Within r²SCAN, YSc₅Cu₆ in Immm is found to have a reflectance dip wavelength of 450 nm and a reflectivity at the dip of 29 %.